Simulation summary

Within transition-state theory on optB88-vdW//r2SCAN+rVV10 (no better than guessing on published processes), the initial uptake of bis(ethylcyclopentadienyl)ruthenium after the inhibitor bis(dimethylamino)dimethylsilane (100 Pa; a full layer wherever it stays) on bare Ru(0001) versus amorphous Ta2O5 with 4.7 OH per nm² (precursor at 10 Pa) (remark: r2SCAN+rVV10 missed its lab check on sticking probabilities; first steps on ideal surfaces, not a film's selectivity; one patch of a glass that a learned potential made; the slab has a lower form; this approach missed its lab check on selectivity; uptake on Ru(0001) is rough) is found to have a log10 of the uptake selectivity for Ru(0001) over Ta2O5 (ratio of rates) at 150 °C of 62.4 and a log10 of the uptake selectivity for Ru(0001) over Ta2O5 (ratio of rates) at 250 °C of 50.6.
An O atom (neighbours In at 2.14 Å (which has 5 O), In at 2.19 Å (6 O), In at 2.23 Å (6 O), In at 2.26 Å (6 O); 2.36 Å from the defect) at an O vacancy (charge +2; the missing O was bonded to 2 In and 1 Ga; nearest metals In at 2.1 Å, Ga at 2.5 Å, In at 2.6 Å, In at 3.2 Å and In at 3.3 Å) in amorphous In-Ga oxide (In:Ga = 1:1) was studied in LAK on r2SCAN geometries (remark: such values missed their lab check; a learned potential made the glass; includes a lasting rearrangement of the glass), where its ¹⁷O quadrupole coupling constant (C_Q) equals -2.00 MHz and its η (EFG) equals 0.17.
Within RPBE + Boltzmann transport, NiAs-type SnCu in P63/mmc (remark: the same calculation in r2SCAN missed its lab check) is found to have a phonon-limited electrical resistivity along a at 673 K of 14.9 μΩ cm, a phonon-limited electrical resistivity along c at 673 K of 20.2 μΩ cm and a direction-averaged phonon-limited resistivity at 673 K of 16.3 μΩ cm.
*CHCH2OH + *O → *CCH2OH + *OH on Ru(0001) was studied in optB88-vdW//rev-vdW-DF2 (remark: the same calculation in rev-vdW-DF2 missed its lab check), where its activation barrier with respect to the separately adsorbed reactants equals 1.54 eV.
Within PBEsol on HSE06 geometries, the Vac_Ga–F_i center in wurtzite GaN (charge +1, spin 3/2, about C3v symmetry, nucleus: Ga with 4 N at 1.94 to 1.95 Å, 3.46 Å from the atom with the most spin, mean of 3 alike) (remark: a state with opposed spins is lower; the ground state is unsure; the isotropic part lacks core polarization) is found to have a Fermi contact term for ⁶⁹Ga of -3.91 MHz and a ⁶⁹Ga anisotropic hyperfine parameter b (A∥ = a + 2b) of 0.25 MHz.
An In atom (with a share of the trapped electrons; neighbours O at 2.15, 2.21, 2.30 and 2.33 Å; nearest metal Zn at 2.58 Å; 1.74 Å from the defect) at an O vacancy (charge 0; the missing O was bonded to 2 In and 2 Zn; nearest metals In at 1.7 Å, Zn at 1.8 Å, In at 2.4 Å, Ga at 3.0 Å and Zn at 3.5 Å) in a-InGaZnO4 was studied in DFT (r2SCAN) (remark: a learned potential made the glass; includes a lasting rearrangement of the glass), where its additional s electron count in the atom's sphere compared with its defect-free value equals 0.16.
Br⁺ fragment ion production via e⁻ + TiBr2 → TiBr + Br⁺ + 2e⁻ in the gas phase was studied in ωB97M-V//ωB97X-D3(BJ) (remark: not checked against measurements), where its Eth (thermochemical, 0 K) equals 16.00 eV.
Within RPBE, Sb substituting for Si at the coincidence interface of C54 TiSi2(001) with Ru(0001) (one solute per 0.79 nm² of interface, 1:3 commensurate surface cells, twist angle 29.9°, in-plane strains of 2% and 1.4% in Ru, axes chosen so that a < b < c) (remark: not checked against measurements; an idealized interface, with no sites tried inside the Ru) is found to have a min E_seg vs. substitutional solute in bulk TiSi2 (E_seg < 0: segregation favored) of -0.07 eV.
The S_Si–H_i center in diamond cubic Si in Fd-3m (charge +1, C3v symmetry, local vibrational mode: the 2nd highest of 2, a bend or wag of H across its bond to Si, 2-fold degenerate) was studied in HSE06 at r2SCAN's lattice, where its vibrational wavenumber in the harmonic approximation using a cell with 64 sites and a single k point equals 835 cm⁻¹.
Within ωB97M-V//ωB97X-D3(BJ), gaseous SiMe(vinyl) (name: methyl(vinyl)silicon) is found to have a cation energy change on optimisation from the neutral molecule's geometry of -0.46 eV and an anion energy change on optimisation from the neutral molecule's geometry of -0.16 eV.
the aqueous cleavage of the Si-O bond of Si(OH)-O at a corner of the cube Si8O12, whose other corners bear H (a cluster model of SiO2) by HF with H3O⁺ (reactants plus 3 explicit H2O, preformed etchant complex conc. 1 M, associative mechanism) was studied in ωB97M-V/C-PCM//B3LYP-D4 (remark: this method missed its lab check), where its free energy of activation ΔG_act (25 °C, max. rise from reactants or any prior minimum) equals 95.1 kJ/mol and its log10(k_Eyring/s⁻¹) per bond at 25 °C with 1 mol/L pre-associated etchant equals -3.9.
Within transition-state theory on r2SCAN+rVV10, the reaction Ru(EtCp)2 → C14H17Ru* + H* (by C-H scission; Ru(EtCp)2 = bis(ethylcyclopentadienyl)ruthenium) on bare copper(111) (at a gas pressure of 10 Pa, in a 0.88 nm² simulation cell) (remark: this method missed its lab check on sticking probabilities; crowded by its periodic images; with estimated vibrations) is found to have an Arrhenius activation energy of the reaction from the adsorbed state at 250 °C of 0.90 eV, a log10 of the first-order pre-exponential factor for reaction of the adsorbed species in s⁻¹ at 250 °C of 12.4, a log10 of the rate constant from the adsorbed state in s⁻¹ at 250 °C of 3.7, a lg(k_rev/s⁻¹), T = 250 °C of 4.0 and a log10 of the fraction of impinging molecules that react at 250 °C of -2.8.
Within hybrid DFT (HSE06), oxygen vacancy near the interface of (1-100)-oriented GaN with SiO2 (at a depth of 2.2 Å in amorphous SiO2 from interface 2, 2-fold coordinated by Si) (remark: one site in one model; this method missed its lab check; includes rebonding) is found to have a ΔQ (+2/0) of 6.9 amu^½ Å.
the reaction SiH4* + Br* → SiH3* + HBr* on Si-terminated C54-TiSi2(111) was studied in optB88-vdW//rev-vdW-DF2 (remark: the same calculation in rev-vdW-DF2 missed its lab check; a pose with a barely broken bond is lower), where its activation barrier with respect to the separately adsorbed reactants equals 1.08 eV.
the reactant complex of the gas-phase ligand exchange NbF5 + Al(CH3)2Cl → NbClF4 + Al(CH3)2F (singlet) was studied in ωB97M-V//ωB97X-D3(BJ) (remark: not checked against measurements), where its 298 K enthalpy referenced to the isolated reactants equals -89.1 kJ/mol.
Interstitial Sn in monoclinic ZrO2 in P21/c (in the lowest form on its migration path) was studied in DFT (r2SCAN) (remark: a rival form or path lies close; not checked against measurements), where its minimum principal component of the elastic dipole tensor for q = 0 (positive = expansive) equals 12.4 eV, its intermediate eigenvalue of the elastic dipole tensor in charge state 0 (positive for lattice expansion) equals 27.2 eV and its largest principal value of the elastic dipole tensor in charge state 0 (positive for lattice expansion) equals 30.7 eV.
Within DFT (r2SCAN), an O atom (bonded to 3 In; 1.48 Å from the defect) at an O vacancy holding one H (charge +1; as H on metal; the missing O was bonded to 3 In; nearest metals In at 1.6 Å, In at 2.2 Å, In at 2.4 Å, In at 3.1 Å and In at 3.8 Å) in a-In2O3 (remark: such values missed their lab check; a learned potential made the glass; includes a lasting rearrangement of the glass) is found to have a ¹⁷O quadrupole coupling constant (C_Q) of 5.42 MHz and a η (EFG) of 0.50.
Within DLPNO-CCSD(T)/CBS//B3LYP-D4 plus ωB97M-V/SMD solvation with no outer waters and a literature proton hydration energy, H⁺ dissociation from aqueous [Si(C6H4O2)(OH)3]⁻ to form [SiO(C6H4O2)(OH)2]²⁻ (ligand, in any protonation state: catecholate) (remark: the same calculation in ωB97M-V/SMD missed its lab check; the method's mean absolute error on like measurements is 4.4 log units) is found to have an acidity constant pK_a at 25 °C of 22.4.
the reaction Mo((CH3)3CN)(N(CH3)2)2* → Mo(N(CH3)2)2* + (CH3)3CN* on Si-terminated hexagonal MoSi2(10-11) was studied in RPBE//rev-vdW-DF2 (remark: the saddle has no imaginary mode on a rigid slab), where its forward activation barrier from the adsorbed reactant equals 0.44 eV.
H2 adsorbed on amorphous Si3N4 with 4.3 NH2 and 4.3 NH per nm², carrying the product of N-H* + Ru(EtCp)(dmpd) → N-Ru(EtCp)* + Hdmpd (1.16 nm² surface unit cell) was studied in HSE06-D3(BJ)//r2SCAN+rVV10 (remark: not checked against measurements; includes a rearrangement of the surface; one patch of a glass that a learned potential made; the precursor's own reaction is doubtful; the reference surface relaxed to a lower form; the slab has a lower form), where its molecular adsorption energy (negative if bound) equals -0.29 eV.
wurtzite-structure AlN with 41.7% of its cation sites occupied by Gd (fully relaxed, single Al28Gd20N48 SQS) was studied in hybrid DFT (HSE06) (remark: the same calculation in r2SCAN+rVV10 missed its lab check), where its εxx^∞ (x ⊥ c) equals 5.30 and its high-frequency dielectric constant parallel to the c axis equals 5.37.
the bond-breaking step NH3* → NH2* + hydrogen adatom on molybdenum (110) with a preadsorbed (CH3)3CN density of 1.7 nm⁻² (1.75 nm² surface supercell) was studied in harmonic transition-state theory on optB88-vdW//rev-vdW-DF2 (remark: the same calculation in rev-vdW-DF2 missed its lab check on clean surfaces' barriers; any barrier to entering the layer is left out), where its log10 of the reactive sticking coefficient at 300 °C, neglecting site blocking by the layer equals -0.2.
Within transition-state theory on HSE06//r2SCAN+rVV10 with r2SCAN+rVV10's prefactor, a single Ru adatom on monolayer WS2 (remark: the same calculation in r2SCAN+rVV10 missed its lab check on barriers) is found to have a single-path hopping rate in the most favourable direction at 25 °C of 0.15 s⁻¹, a single-path hopping rate in the most favourable direction at 100 °C of 100 s⁻¹, a single-path hopping rate in the most favourable direction at 250 °C of 190000 s⁻¹ and a single-path hopping rate in the most favourable direction at 400 °C of 1.2e+07 s⁻¹.
Within LAK, LuOsB2 in Pnma (r2SCAN structure, axes b < a < c) is found to have a G/A (ballistic) across (001) of 0.221 ×10¹⁵ S/m², a G/A (ballistic) across (100) of 0.241 ×10¹⁵ S/m², a G/A (ballistic) across (010) of 0.216 ×10¹⁵ S/m², a G/A (ballistic) across (110) of 0.232 ×10¹⁵ S/m², a G/A (ballistic) across (101) of 0.220 ×10¹⁵ S/m² and a G/A (ballistic) across (011) of 0.218 ×10¹⁵ S/m².